DFT results

At the r2SCAN meta-GGA level, orthorhombic K2AcF5 (Cmcm) shows a net moment of 0.00 μB per atom. According to DFT (PBEsol), hexagonal Ge2Nb9S6 (P-62m) has a net moment of 0.00 μB per atom. At the r2SCAN+rVV10 level, tetragonal ZrTiHSe (P4/nmm) shows a net moment of 0.00 μB per atom. According to HSEsol, monoclinic Cd11Zn4InPTe15 (Cm) has a net moment of 0.00 μB per atom.